Simulation summary

| formula | symmetry | method | volume [Å3/atom] |
|---|---|---|---|
| La4InSbN | Cmcm | r2SCAN+rVV10 | 29.7 |